DFT results

gas-phase dissociative ionization e⁻ + WF6(SMe2) → WF6 + Me2S⁺ + 2 e⁻ | PBE0-D3(BJ)//ωB97X-D3(BJ) (remark: not checked against measurements) | thermochemical onset at 0 K 8.61 eV
an isolated pair of neutral O and In atoms, lowest electronic state found, relative to the separate atoms | scalar-relativistic CCSD(T) (remark: not checked against measurements) | interatomic potential energy U(r) at r = 0.5 Å 800.8 eV | interatomic potential energy U(r) at r = 0.6 Å 444.1 eV | interatomic potential energy U(r) at r = 0.7 Å 258.3 eV | interatomic potential energy U(r) at r = 0.8 Å 156.0 eV | interatomic potential energy U(r) at r = 0.9 Å 96.69 eV | interatomic potential energy U(r) at r = 1 Å 60.55 eV
(110) facet of NiAl, Al/Ni-terminated, with adsorbed N(CH<sub>3</sub>)<sub>2</sub>, simulation cell of 0.94 nm² in the surface plane | optB88-vdW//rev-vdW-DF2 (remark: not checked against measurements; a forced packing, past saturation; may be far too high, as forms that rebuild the surface were set aside) | average formation energy per adsorbate at a coverage of 8.5 nm⁻², relative to gas-phase CH<sub>4</sub>, NH<sub>3</sub> and H<sub>2</sub> 3.43 eV
amorphous InGaZnO4, In atom (with a share of the trapped electrons; neighbours O at 2.20, 2.25, 2.41 and 2.44 Å; nearest metal Zn at 2.67 Å; 2.06 Å from the defect) at an O vacancy holding one H (charge -1; as H on metal; the missing O was bonded to 2 In, 1 Ga and 1 Zn; nearest metals In at 2.1 Å, Ga at 2.1 Å, Zn at 2.2 Å, In at 2.3 Å and Zn at 3.3 Å) | DFT (r2SCAN) (remark: such values missed their lab check, which had only other elements; a learned potential made the glass; it may ionize in a larger cell; metals trap two of the electrons, and in HSE06 such forms are almost never as stable as charge +1) | C_Q (e²qQ/h) of ¹¹⁵In -261 MHz | electric field gradient asymmetry parameter 0.58